Formula & System & Method & Remark & Result \\
\hline
Al,Ta-codoped polar orthorhombic ZrO$_2$ (Pca2₁) with 6.25% Al and 6.25% Ta on the cation sites & (001) thin film, in-plane biaxial strain 0%, one Zr$_{28}$Al$_2$Ta$_2$O$_{64}$ quasirandom supercell, homogeneous ferroelectric switching along the Pbcm path in which O²⁻ penetrates the cation planes & HSE06 on r2SCAN+rVV10 geometries & not checked against measurements & switching barrier 171.0 meV per formula unit \\
Q³ α-cristobalite SiO$_2$(101) surface (4.9 SiOH nm⁻²) & band of the twist of CH2 bonded to two C (the higher in wavenumber of 2 such; one mode per cell) at the reacting site after the step O-H* + SiMe3(NC4H8) → O-SiMe2(NC4H8)* + CH4, lateral cell size 1.6 nm² & r2SCAN+rVV10 & not checked against measurements; the product may have lower forms & infrared intensity (per cell, field normal to the surface) 0.5 km/mol \\
baddeleyite-type hafnium oxide & nearest-neighbor $\mathrm{Sr_{Hf}}$–$\mathrm{W_{Hf}}$ pair, defect charge +1, electron spin 1/2, point symmetry ~C1 & r2SCAN on HSE06 geometries & this charge is never the stable one & net spin on all the Hf atoms -0.03 electrons; net spin on all the O atoms 1.01 electrons; net spin on all the Sr atoms 0.02 electrons; net spin on all the W atoms 0.00 electrons \\
cubic yttrium oxide & nearest-neighbor $\mathrm{Ca_{Y}}$–$\mathrm{v_{O}}$ pair, charge 0, spin 1/2, on the Y site with 6 O at a mean 2.28 Å, about C1 symmetry, nucleus: Y with 5 O at 2.20 to 2.31 Å, 4.24 Å from the atom with the most spin & r2SCAN on HSE06 geometries & the isotropic part lacks core polarization & isotropic ⁸⁹Y hyperfine coupling a -73.8 MHz; axial ⁸⁹Y hyperfine coupling b (A∥ = a + 2b) -5.34 MHz \\